Relaxed structures from a DFT study of WCl5 adsorbed on fluorinated bixbyite In2O3(111), with 3.4 bridging F per nm²

They can include metastable forms and reference structures, such as a clean host or a free molecule. Learned potentials proposed many of the starting structures, and made any amorphous part.

A slab (Cl5F12In48O66W, net moment 1 μB), relaxed in r2SCAN+rVV10 with the first 43 atoms held:
132
Lattice="14.3236 0 0 -7.1618 12.4046 0 0 0 30" pbc="T T F"
F 4.151 0.143 5.001
F 12.12 3.526 5
F 5.206 8.733 5
F -0.077 6.39 5.285
F 1.662 9.144 5.285
F -1.592 9.274 5.285
O 3.451 6.006 5.653
O -3.689 6.41 5.653
O 0.231 12.391 5.653
O 8.844 3.03 5.839
O 5.36 3.228 5.839
O 7.274 6.145 5.839
O 10.521 0.148 5.889
O 2.026 3.216 5.889
O 8.93 9.039 5.889
In -1.907 5.341 6.19
In 3.485 8.084 6.189
In -1.586 11.382 6.19
In 3.672 1.929 6.34
In 7.034 1.99 6.258
In 10.812 2.217 6.339
In 9.079 5.097 6.258
In 5.365 5.315 6.258
In 6.994 8.256 6.339
In -0.003 8.269 6.433
In 1.715 5.209 6.535
In -3.512 8.311 6.535
In 1.789 11.287 6.535
In 0.351 2.24 6.654
In -5.401 10.977 6.654
In 5.042 11.591 6.654
O 1.878 0.639 6.799
O 12.827 1.309 6.797
O 6.772 10.455 6.797
O -0.246 4.362 7.107
O 3.502 10.012 7.106
O -3.265 10.432 7.107
O 5.278 0.785 7.202
O 11.001 4.179 7.202
O 5.2 7.438 7.201
O -1.668 7.31 7.318
O 1.661 7.307 7.317
O -0.001 10.191 7.318
O 7.31 2.263 8.323
O 5.467 4.948 8.329
O 8.729 5.232 8.336
O 10.551 1.844 8.524
O 3.48 2.345 8.536
O 7.454 8.221 8.546
O 1.918 4.882 8.716
O -3.902 8.284 8.721
O 1.97 11.641 8.696
O 0.293 2.031 8.834
O -5.555 11.122 8.837
O 5.255 11.651 8.829
In 2.055 0.866 9.14
In 12.539 1.352 9.138
In 6.87 10.191 9.137
In 5.416 1.29 9.209
In 10.49 4.043 9.198
In 5.578 7.07 9.205
In -0.016 4.16 9.326
In -3.567 10.321 9.335
In 3.561 10.335 9.312
In 8.752 1.199 9.435
In 7.167 4.143 9.374
In -2.056 7.365 9.438
In 3.826 4.224 9.458
In 1.778 6.924 9.479
In 8.898 6.997 9.504
In 0.265 10.479 9.479
O 1.884 9.034 9.787
O -1.933 3.389 9.917
O -0.334 6.252 9.893
O 5.177 9.047 9.925
O -1.608 9.477 9.879
O -3.274 12.364 9.915
O 6.886 0.046 10.084
O 10.834 5.934 10.138
O 3.79 6.412 10.097
O 5.603 3.045 10.383
O 8.893 3.333 10.375
O 7.023 6.057 10.396
O 12.637 0.948 11.281
O 1.652 0.968 11.288
O 7.152 10.495 11.278
O 9.128 0.855 11.437
O 0.252 3.9 11.522
O 3.332 4.076 11.459
O 9.097 7.49 11.539
O 3.601 10.663 11.515
O -3.872 10.215 11.577
O 1.561 6.955 11.699
F -1.922 7.644 11.833
O 0.38 10.24 11.818
In 2.082 9.07 11.994
In -1.715 3.029 12.079
In 5.328 9.415 12.09
In -1.738 9.818 12.069
In -3.69 12.402 12.089
In 14.304 0.012 12.162
In -0.204 5.945 12.165
In 7.344 0.053 12.303
In 3.511 6.061 12.292
In 10.563 6.117 12.308
In 10.829 0.178 12.442
In 1.891 2.928 12.447
In 8.682 9.35 12.395
In 8.94 2.911 12.45
In 5.224 3.16 12.464
In 7.235 6.285 12.487
O -1.776 11.825 12.633
O -2.03 5.033 12.659
O 3.784 8.136 12.751
O 7.04 2.13 12.874
O 8.861 4.983 12.87
O 5.439 5.238 12.881
O 3.63 1.875 13.042
O 10.882 2.252 13
O 6.902 8.318 12.969
F 0.023 1.877 13.319
F -5.604 11.416 13.324
F 5.489 11.499 13.31
F 2.072 4.801 13.563
F 1.946 11.966 13.635
O -1.644 9.414 14.162
Cl -4.115 7.836 14.253
Cl 0.031 7.042 14.439
W -1.781 8.476 15.628
Cl -2.328 6.468 16.588
Cl -3.233 9.755 16.819
Cl -0.036 9.146 16.884

A slab (Cl5F12In48O66W, net moment 1 μB), relaxed in r2SCAN+rVV10 with the first 43 atoms held:
132
Lattice="14.3236 0 0 -7.1618 12.4046 0 0 0 30" pbc="T T F"
F 4.151 0.143 5.001
F 12.12 3.526 5
F 5.206 8.733 5
F -0.077 6.39 5.285
F 1.662 9.144 5.285
F -1.592 9.274 5.285
O 3.451 6.006 5.653
O -3.689 6.41 5.653
O 0.231 12.391 5.653
O 8.844 3.03 5.839
O 5.36 3.228 5.839
O 7.274 6.145 5.839
O 10.521 0.148 5.889
O 2.026 3.216 5.889
O 8.93 9.039 5.889
In -1.907 5.341 6.19
In 3.485 8.084 6.189
In -1.586 11.382 6.19
In 3.672 1.929 6.34
In 7.034 1.99 6.258
In 10.812 2.217 6.339
In 9.079 5.097 6.258
In 5.365 5.315 6.258
In 6.994 8.256 6.339
In -0.003 8.269 6.433
In 1.715 5.209 6.535
In -3.512 8.311 6.535
In 1.789 11.287 6.535
In 0.351 2.24 6.654
In -5.401 10.977 6.654
In 5.042 11.591 6.654
O 1.878 0.639 6.799
O 12.827 1.309 6.797
O 6.772 10.455 6.797
O -0.246 4.362 7.107
O 3.502 10.012 7.106
O -3.265 10.432 7.107
O 5.278 0.785 7.202
O 11.001 4.179 7.202
O 5.2 7.438 7.201
O -1.668 7.31 7.318
O 1.661 7.307 7.317
O -0.001 10.191 7.318
O 5.405 4.934 8.348
O 8.706 5.16 8.332
O 7.292 2.234 8.354
O 7.471 8.2 8.513
O 10.525 1.825 8.553
O 3.464 2.372 8.567
O 1.94 4.904 8.74
O -3.897 8.283 8.705
O 1.951 11.632 8.726
O 0.296 2.041 8.829
O -5.555 11.134 8.822
O 5.275 11.648 8.809
In 2.049 0.865 9.127
In 12.54 1.35 9.128
In 6.89 10.174 9.114
In 5.376 1.321 9.197
In 10.472 4.018 9.208
In 5.592 7.044 9.191
In -0.012 4.171 9.323
In -3.575 10.327 9.301
In 3.584 10.307 9.268
In 7.132 4.114 9.377
In 8.918 6.96 9.435
In 8.745 1.177 9.526
In 1.817 6.964 9.463
In -2.05 7.382 9.482
In 0.267 10.467 9.477
In 3.789 4.237 9.579
O -1.603 9.529 9.807
O -1.935 3.387 9.905
O -0.242 6.298 9.886
O 1.893 9.033 9.915
O 5.209 9.016 9.884
O -3.277 12.373 9.928
O 6.83 0.056 10.091
O 10.833 5.912 10.091
O 3.788 6.436 10.169
O 5.519 3.066 10.422
O 8.864 3.255 10.41
O 7.023 6.02 10.356
O 1.629 0.962 11.267
O 12.638 0.952 11.265
O 7.202 10.47 11.253
O 3.768 10.768 11.347
O 9.035 7.458 11.447
O 0.226 3.942 11.499
O -3.904 10.189 11.488
O 9.023 0.734 11.61
O 3.257 4.222 11.685
F 1.585 6.824 11.795
O -1.915 7.594 11.794
O 0.316 10.277 11.85
In 5.417 9.437 12.035
In -1.808 9.646 11.998
In -1.733 3.018 12.08
In -0.425 5.992 12.084
In 2.2 9.519 12.149
In -3.726 12.321 12.083
In 7.14 12.379 12.128
In 7.107 0.066 12.229
In 10.631 6.313 12.306
In 10.883 0.168 12.434
In 1.828 2.851 12.408
In 3.744 6.204 12.361
In 7.36 6.288 12.432
In 8.749 9.281 12.431
In 8.933 2.929 12.5
In 5.192 3.187 12.514
O -2.135 4.965 12.695
O 3.762 8.288 12.665
O 5.597 5.234 12.819
O -1.873 11.588 12.78
O 6.993 2.117 12.898
O 8.976 5.016 12.877
O 3.635 1.826 12.954
O 10.86 2.201 13.007
O 6.922 8.299 12.97
F -0.039 1.812 13.282
F -5.546 11.419 13.292
F 5.541 11.459 13.297
F -4.14 8.144 13.619
F 2.466 11.205 13.582
O 1.315 4.129 14.094
Cl 0.08 6.897 14.373
Cl 3.373 5.98 14.911
W 1.214 4.943 15.647
Cl -0.856 4.226 16.246
Cl 2.309 3.392 16.871
Cl 1.335 6.585 17.279

A slab (Cl5F12In48O66W, net moment 1 μB), relaxed in r2SCAN+rVV10 with the first 43 atoms held:
132
Lattice="14.3236 0 0 -7.1618 12.4046 0 0 0 30" pbc="T T F"
F 4.151 0.143 5.001
F 12.12 3.526 5
F 5.206 8.733 5
F -0.077 6.39 5.285
F 1.662 9.144 5.285
F -1.592 9.274 5.285
O 3.451 6.006 5.653
O -3.689 6.41 5.653
O 0.231 12.391 5.653
O 8.844 3.03 5.839
O 5.36 3.228 5.839
O 7.274 6.145 5.839
O 10.521 0.148 5.889
O 2.026 3.216 5.889
O 8.93 9.039 5.889
In -1.907 5.341 6.19
In 3.485 8.084 6.189
In -1.586 11.382 6.19
In 3.672 1.929 6.34
In 7.034 1.99 6.258
In 10.812 2.217 6.339
In 9.079 5.097 6.258
In 5.365 5.315 6.258
In 6.994 8.256 6.339
In -0.003 8.269 6.433
In 1.715 5.209 6.535
In -3.512 8.311 6.535
In 1.789 11.287 6.535
In 0.351 2.24 6.654
In -5.401 10.977 6.654
In 5.042 11.591 6.654
O 1.878 0.639 6.799
O 12.827 1.309 6.797
O 6.772 10.455 6.797
O -0.246 4.362 7.107
O 3.502 10.012 7.106
O -3.265 10.432 7.107
O 5.278 0.785 7.202
O 11.001 4.179 7.202
O 5.2 7.438 7.201
O -1.668 7.31 7.318
O 1.661 7.307 7.317
O -0.001 10.191 7.318
O 8.713 5.192 8.342
O 7.297 2.247 8.363
O 5.455 4.928 8.352
O 7.444 8.213 8.536
O 10.537 1.846 8.556
O 3.51 2.347 8.556
O 1.925 4.875 8.699
O -3.919 8.286 8.707
O 1.962 11.652 8.722
O 0.296 2.028 8.831
O -5.559 11.141 8.832
O 5.261 11.65 8.827
In 2.064 0.872 9.143
In 12.539 1.351 9.138
In 6.881 10.183 9.14
In 5.43 1.293 9.226
In 10.497 4.06 9.2
In 5.571 7.064 9.217
In -0.01 4.144 9.298
In -3.587 10.332 9.3
In 3.576 10.332 9.292
In 7.154 4.137 9.418
In 0.26 10.461 9.443
In 8.753 1.202 9.504
In 3.806 4.235 9.453
In 1.771 6.928 9.457
In 8.892 6.98 9.478
In -2.067 7.393 9.458
O -0.298 6.252 9.791
O 1.888 9.028 9.779
O -1.62 9.529 9.793
O -1.931 3.393 9.931
O 5.18 9.04 9.928
O -3.251 12.375 9.928
O 10.838 5.937 10.126
O 3.745 6.433 10.111
O 6.899 0.023 10.158
O 8.904 3.325 10.408
O 7.015 6.045 10.403
O 5.662 2.99 10.519
O 12.646 0.95 11.279
O 1.647 0.967 11.278
O 7.167 10.482 11.28
O 3.251 4.096 11.435
O 0.251 3.938 11.502
O 9.03 7.501 11.482
O -3.899 10.235 11.512
O 3.61 10.694 11.468
O 9.053 0.932 11.585
O 1.478 6.983 11.834
O -1.87 7.615 11.823
O 0.34 10.114 11.818
In -0.354 6.03 11.976
In 2.119 9.099 11.962
In -1.823 9.665 11.981
In -1.659 3.05 12.091
In 5.371 9.418 12.086
In -3.665 12.352 12.081
In 7.156 12.396 12.14
In 3.448 6.108 12.31
In -3.654 6.387 12.317
In 0.231 12.197 12.299
In 10.855 0.169 12.428
In 1.843 2.906 12.438
In 9.195 3.059 12.457
In 5.002 3.309 12.5
In 7.28 6.317 12.512
In 8.737 9.318 12.455
O -2.027 5.041 12.738
O 5.406 5.335 12.735
O 3.791 8.179 12.724
O -1.76 11.618 12.741
O 9.016 5.091 12.854
O 3.609 1.829 12.998
O 6.922 8.345 13.022
O 10.988 2.213 13.062
F 0.029 1.882 13.318
F -5.564 11.431 13.32
F 5.488 11.497 13.309
Cl 7.093 2.145 13.65
F 2.163 4.73 13.629
F -4.075 8.214 13.622
F 1.99 11.714 13.584
O 4.775 3.711 14.982
Cl 7.213 5.693 15.421
Cl 4.275 6.868 15.511
W 5.146 4.853 16.173
Cl 3.369 4.668 17.596
Cl 6.403 3.769 17.743

A slab (F12In48O66), relaxed in r2SCAN+rVV10 with the first 43 atoms held:
126
Lattice="14.3236 0 0 -7.1618 12.4046 0 0 0 26" pbc="T T F"
F 4.151 0.143 5.001
F 12.12 3.526 5
F 5.206 8.733 5
F -0.077 6.39 5.285
F 1.662 9.144 5.285
F -1.592 9.274 5.285
O 3.451 6.006 5.653
O -3.689 6.41 5.653
O 0.231 12.391 5.653
O 8.844 3.03 5.839
O 5.36 3.228 5.839
O 7.274 6.145 5.839
O 10.521 0.148 5.889
O 2.026 3.216 5.889
O 8.93 9.039 5.889
In -1.907 5.341 6.19
In 3.485 8.084 6.189
In -1.586 11.382 6.19
In 3.672 1.929 6.34
In 7.034 1.99 6.258
In 10.812 2.217 6.339
In 9.079 5.097 6.258
In 5.365 5.315 6.258
In 6.994 8.256 6.339
In -0.003 8.269 6.433
In 1.715 5.209 6.535
In -3.512 8.311 6.535
In 1.789 11.287 6.535
In 0.351 2.24 6.654
In -5.401 10.977 6.654
In 5.042 11.591 6.654
O 1.878 0.639 6.799
O 12.827 1.309 6.797
O 6.772 10.455 6.797
O -0.246 4.362 7.107
O 3.502 10.012 7.106
O -3.265 10.432 7.107
O 5.278 0.785 7.202
O 11.001 4.179 7.202
O 5.2 7.438 7.201
O -1.668 7.31 7.318
O 1.661 7.307 7.317
O -0.001 10.191 7.318
O 7.303 2.256 8.34
O 5.45 4.931 8.325
O 8.744 5.229 8.343
O 10.53 1.842 8.529
O 3.472 2.368 8.543
O 7.464 8.223 8.531
O 1.932 4.885 8.723
O -3.891 8.273 8.695
O 1.941 11.619 8.718
O 0.285 2.017 8.815
O -5.552 11.133 8.814
O 5.255 11.651 8.825
In 2.059 0.865 9.135
In 12.529 1.35 9.143
In 5.417 1.311 9.203
In 10.479 4.062 9.213
In 5.611 7.083 9.185
In 6.887 10.198 9.155
In -0.023 4.15 9.288
In -3.553 10.326 9.312
In 3.568 10.337 9.317
In 7.151 4.144 9.371
In -2.018 7.334 9.402
In 8.743 1.181 9.46
In 3.814 4.224 9.514
In 1.786 6.923 9.487
In 8.911 6.999 9.477
In 0.231 10.448 9.551
O 1.892 9.015 9.8
O -1.96 3.4 9.89
O -0.279 6.252 9.911
O 5.196 9.046 9.935
O -3.245 12.391 9.881
O -1.633 9.369 9.994
O 6.851 0.038 10.118
O 3.818 6.421 10.057
O -3.429 5.976 10.185
O 5.551 3.073 10.4
O 8.874 3.353 10.388
O 6.985 6.026 10.388
O 1.677 0.972 11.275
O 12.656 0.96 11.285
O 7.191 10.49 11.281
O 0.25 3.783 11.384
O -3.961 10.34 11.407
O 9.095 0.866 11.469
O 8.985 7.42 11.487
O 3.634 10.688 11.496
O 3.305 4.186 11.607
O 1.704 6.927 11.789
O 0.392 10.252 11.834
In 2.112 9.111 11.99
In -1.726 3.065 12.05
In 5.437 9.467 12.109
In -3.649 12.379 12.063
In -0.008 5.805 12.179
In 3.712 6.201 12.2
In -1.952 9.577 12.219
In -7.143 12.4 12.154
In 0.146 12.382 12.322
In 10.834 0.196 12.423
In 1.86 2.888 12.435
In 10.669 6.311 12.382
F -0.853 7.761 12.448
In 8.941 2.945 12.461
In 5.238 3.185 12.487
In 7.328 6.314 12.466
In 8.89 9.271 12.453
O -1.926 5.103 12.66
O 3.868 8.227 12.766
O -1.809 11.604 12.765
O 7.03 2.11 12.875
O 8.988 5.04 12.921
O 5.522 5.269 12.9
O 3.656 1.869 13.001
O 10.89 2.277 12.982
O 7.012 8.352 13.043
O -3.45 8.316 13.104
F 0.06 1.845 13.324
F -5.538 11.425 13.325
F 5.51 11.507 13.313
F 1.308 4.67 13.595
F 1.983 11.953 13.652
